Simulation summary

Formula; Space group; Case; Method; Remark; Result
TaNb2C3; C2/m; neutral Nb vacancy (site 3 of 3), 36-atom cell; HSEsol; -; density of electronic states g(E) within roughly 0.4 eV on either side of the Fermi level 0.233 states/eV per atom
Co7Ti4Ge6; Im-3m, No. 229; -; rev-vdW-DF2; -; density of electronic states g(E) within roughly 0.4 eV on either side of the Fermi level 0.772 states/eV per atom
TiNb2Hf2C5; R3m, No. 160; -; rev-vdW-DF2; -; density of electronic states g(E) within roughly 0.4 eV on either side of the Fermi level 0.287 states/eV per atom
Al4GaPt; Fddd, No. 70; -; HISS; doubtful; density of electronic states g(E) within roughly 0.4 eV on either side of the Fermi level 0.207 states/eV per atom
1T-niobium(IV) sulfide; -; -; optPBE-vdW; -; density of electronic states g(E) within roughly 0.4 eV on either side of the Fermi level 0.538 states/eV per atom
W4TiSi10; I4/mmm, No. 139; Al_Si center (site 5 of 5), 10% Al; DFT (PBEsol); -; density of electronic states g(E) within roughly 0.4 eV on either side of the Fermi level 0.296 states/eV per atom
Ru7Zr4Si6; Im-3m, No. 229; neutral Si_Ru center (12-fold site), 34-atom cell; optB88-vdW; -; density of electronic states g(E) within roughly 0.4 eV on either side of the Fermi level 0.518 states/eV per atom
Nb5Ta3N8; P3m1, No. 156; O_N center (site 6 of 8), 12.5% O; DFT (r2SCAN); -; density of electronic states g(E) within roughly 0.4 eV on either side of the Fermi level 0.191 states/eV per atom
AlAuV4C2; P-6m2, No. 187; neutral Au_Al center, 32-atom cell; hybrid DFT (HSE06); -; density of electronic states g(E) within roughly 0.4 eV on either side of the Fermi level 0.406 states/eV per atom
AgNi2Li6; C2/m, No. 12; -; DFT (r2SCAN); -; density of electronic states g(E) within roughly 0.4 eV on either side of the Fermi level 0.395 states/eV per atom
Al5IrTi; P4/mmm, No. 123; Ag_Ir center, 1 in 4; r2SCAN-L; -; density of electronic states g(E) within roughly 0.4 eV on either side of the Fermi level 0.455 states/eV per atom
PtCuF6; R-3, No. 148; -; MVS; -; "density of electronic states g(E) within roughly 0.4 eV on either side of the Fermi level 0.349 states/eV per atom; spin polarization near the Fermi level -99.84 %; maximum site-projected spin moment 0.814 μB"
Ti3WSi8; C222; neutral Si vacancy (next to 9 Si, 4 Ti and 1 W), 24-atom cell; DFT (r2SCAN); -; density of electronic states g(E) within roughly 0.4 eV on either side of the Fermi level 0.362 states/eV per atom
AgScLa2; P4mm, No. 99; neutral Sc_Ag center, 32-atom cell; DFT (LDA); -; density of electronic states g(E) within roughly 0.4 eV on either side of the Fermi level 1.438 states/eV per atom
CrTi4CN4; R-3m, No. 166; neutral v_C center, 40-atom cell; DFT (PBEsol); -; "density of electronic states g(E) within roughly 0.4 eV on either side of the Fermi level 0.407 states/eV per atom; spin polarization near the Fermi level 1.26 %; net spin magnetization integrated over the cell 8.088 μB; maximum site-projected spin moment 1.943 μB"
Nb5Ta2Ti; I4/mmm, No. 139; substitutional vanadium impurity at the Ti site, 1 in 4; DFT (PBEsol); -; density of electronic states g(E) within roughly 0.4 eV on either side of the Fermi level 1.471 states/eV per atom
A15 AlMo3; Pm-3n, No. 223; Mg_Al center, 1 in 8; DFT (PBEsol); -; density of electronic states g(E) within roughly 0.4 eV on either side of the Fermi level 0.422 states/eV per atom
PdBe12; I4/mmm, No. 139; neutral v_Be center (site 2 of 3), 52-atom cell; mTASK; -; density of electronic states g(E) within roughly 0.4 eV on either side of the Fermi level 0.129 states/eV per atom
copper germanium sulphide; Imm2, No. 44; B_Ge center, 1 in 5; vdW-DF2; -; density of electronic states g(E) within roughly 0.4 eV on either side of the Fermi level 0.240 states/eV per atom
Sn4TaSe10; P-3m1, No. 164; Cl_Se center (site 2 of 5), 1 in 30; r2SCAN+D3(BJ); -; density of electronic states g(E) within roughly 0.4 eV on either side of the Fermi level 0.267 states/eV per atom
Zr2HfN; Immm, No. 71; neutral O_i center, 36-atom cell; hybrid DFT (HSE06); -; density of electronic states g(E) within roughly 0.4 eV on either side of the Fermi level 0.375 states/eV per atom
TaWSe3Te; Imm2; neutral Te-on-Se antisite (site 2 of 3), 24-atom cell; rVV10; -; density of electronic states g(E) within roughly 0.4 eV on either side of the Fermi level 0.521 states/eV per atom
Pt3Cu2In; C2/m; Pd substituting for Pt (next to 6 Cu, 2 In and 4 Pt), 1 in 18; r2SCAN+SOC; -; density of electronic states g(E) within roughly 0.4 eV on either side of the Fermi level 0.386 states/eV per atom
Fe2PdNi5; Pbam; -; DFT (r2SCAN); -; "density of electronic states g(E) within roughly 0.4 eV on either side of the Fermi level 0.654 states/eV per atom; spin polarization near the Fermi level -58.63 %; maximum site-projected spin moment 3.221 μB"
Ta2Sr3O7; I4/mmm, No. 139; -; MS-B86bl; -; density of electronic states g(E) within roughly 0.4 eV on either side of the Fermi level 0.214 states/eV per atom
AlMn4Hf; F-43m, No. 216; Zn_Mn center, 1 in 16; DFT (r2SCAN); -; "density of electronic states g(E) within roughly 0.4 eV on either side of the Fermi level 0.661 states/eV per atom; spin polarization near the Fermi level -18.97 %; maximum site-projected spin moment 3.491 μB"
AlPd2Ba; R-3m, No. 166; Pb_Al center, 1 in 8; DFT (PBEsol); -; density of electronic states g(E) within roughly 0.4 eV on either side of the Fermi level 0.488 states/eV per atom
Sc4Al2As5Se; P1; -; SOGGA; -; "density of electronic states g(E) within roughly 0.4 eV on either side of the Fermi level 0.335 states/eV per atom; ΔE_mix vs. C2/m Sc6As5Se and C2/m Al6As5Se 92.16 meV atom⁻¹"
rocksalt indium monoarsenide; Fm-3m, No. 225; Co_In center, 1 in 27; DFT (PBEsol); doubtful; density of electronic states g(E) within roughly 0.4 eV on either side of the Fermi level 0.489 states/eV per atom
Zr2Hf3S8Te2; P-3m1, No. 164; -; HISS; -; density of electronic states g(E) within roughly 0.4 eV on either side of the Fermi level 0.155 states/eV per atom
CuRu2Nb; P4/mmm, No. 123; neutral Cu_Nb center, 32-atom cell; HSEsol; -; density of electronic states g(E) within roughly 0.4 eV on either side of the Fermi level 0.667 states/eV per atom
ZnNi3; Pm-3m, No. 221; -; DFT (r2SCAN); -; "density of electronic states g(E) within roughly 0.4 eV on either side of the Fermi level 0.845 states/eV per atom; spin polarization near the Fermi level -55.01 %; maximum site-projected spin moment 0.502 μB"